First-principles data

Calculations on the complex formed by substitutional nitrogen on the oxygen site and substitutional germanium on the indium site in c-In<sub>2</sub>O<sub>3</sub> (charge state 0, at the In site with 6 O neighbors at 2.18 Å) with r²SCAN yield an avg. Bader charge (2 O sites, 2.2 Å from defect center) of -1.29 e, a Q_O (Bader, single atom at r = 2.3 Å from the defect centre) of -1.29 e, a Q_O (Bader, single atom at r = 2.4 Å from the defect centre) of -1.29 e, an avg. Bader charge (2 In sites, 2.6 Å from defect center) of 1.87 e, a Q_In (Bader, single atom at r = 2.9 Å from the defect centre) of 1.87 e and a Q_O (Bader, single atom at r = 3.0 Å from the defect centre) of -1.28 e.
With r2SCAN on r2SCAN+rVV10 geometries, we obtain for a surface O atom (bonded to Si, and to Sb of the adsorbate; 0.1 Å below the adsorbate-free surface's top heavy atom) beside reacted Sb(NMe2)3 (turned into C6H19N3Sb (with H from the slab, on O)) on (101) surface of α-cristobalite SiO<sub>2</sub> with a single-silanol density of 4.9 nm⁻² (adsorption density 0.61 nm⁻²) (remark: other products may be lower; less sure, as electrons probably drifted into a level that the hole pulls down) a QTAIM charge of O in the presence of the core hole, including the hole's charge of -0.88 e.
Calculations on a surface O atom (bonded to Ga, Zn and In, and to Mg of the adsorbate; 1.7 Å below the adsorbate-free surface's top heavy atom) beside intact adsorbed MgCp2 on clean surface of InGaZnO<sub>4</sub> in the amorphous phase (adsorption density 0.86 nm⁻²) with r2SCAN on r2SCAN+rVV10 geometries (remark: one small patch, and a learned potential made the glass; partly dissociated, with a bond stretched by over 18%; at best metastable, as a reacted form is lower) yield a ground-state Bader charge of O of -1.37 e and a QTAIM charge of O in the presence of the core hole, including the hole's charge of -0.84 e.
With r²SCAN, we obtain for a native zinc interstitial in B4 ZnO (charge +2, atom: O with 5 Zn at 2.03 to 2.14 Å, 2.0 Å from the defect) a ground-state Bader charge of O of -1.28 e and a Bader charge difference Δq of O (defective minus pristine crystal) of -0.01 e.
With r2SCAN on r2SCAN+rVV10 geometries, we obtain for an O atom (in C5H7O2; bonded to C, and to Al of the surface; accepting an H bond from O; one of 2 alike) of reacted acetylacetone (enol) (split into C5H7O2 (on Al) and H (on O)) on clean α-Al<sub>2</sub>O<sub>3</sub>(0001) surface (adsorption density 0.73 nm⁻²) (remark: other products may be lower) a ground-state Bader charge of O of -1.33 e, a QTAIM charge of O in the presence of the core hole, including the hole's charge of -0.78 e and a Bader electrons gained by the adsorbate upon core-hole creation (overestimates the charge transfer) of 0.14.
With r²SCAN, we obtain for the complex formed by a hydrogen interstitial defect and a fluorine interstitial defect in monoclinic HfO<sub>2</sub> (space group P2<sub>1</sub>/c) (charge state 0) a Q_O (Bader, single atom at r = 0.7 Å from the defect centre) of -1.34 e, a Q_Hf (Bader, single atom at r = 1.9 Å from the defect centre) of 2.68 e, a Q_Hf (Bader, single atom at r = 2.0 Å from the defect centre) of 2.67 e, a Q_O (Bader, single atom at r = 2.3 Å from the defect centre) of -1.35 e, a Q_Hf (Bader, single atom at r = 2.4 Å from the defect centre) of 2.63 e and a partial charge q from Bader analysis of one O atom 2.9 Å away from the defect center, the lower in signed value of 2 types there of -1.35 e.
Calculations on one O atom replacing one Si atom at the (0001)-plane stacking fault SF(4,1) in SiC (space group P6<sub>3</sub>mc) (4H polytype, Zhdanov notation read towards the Si face, charge state 0) with r2SCAN (VASP) yield a net atomic charge of O from Bader analysis, site nearest the fault plane of -0.7 e, a minimum O–C separation for the site nearest the fault plane of 1.608 Å, an off-center displacement of O at the site closest to the fault plane of 0.38 Å, a QTAIM charge of O at a site remote from the fault of -0.7 e, a distance from O to its nearest C neighbor in the bulk-like region far from the fault of 1.610 Å and a distance of the O atom from its ideal site in the bulk-like region far from the fault of 0.38 Å.
With r²SCAN, we obtain for interstitial O in monoclinic ZrO2 (space group P21/c) (charge -2) a Q_O (Bader, single atom at r = 0.0 Å from the defect centre) of -1.27 e, an avg. Bader charge (2 Zr sites, 2.1 Å from defect center) of 2.63 e, a Q_Zr (Bader, single atom at r = 2.2 Å from the defect centre) of 2.65 e, an avg. Bader charge (2 O sites, 2.4 Å from defect center) of -1.29 e, a Q_O (Bader, single atom at r = 2.5 Å from the defect centre) of -1.29 e and an avg. Bader charge (2 O sites, 2.6 Å from defect center) of -1.35 e.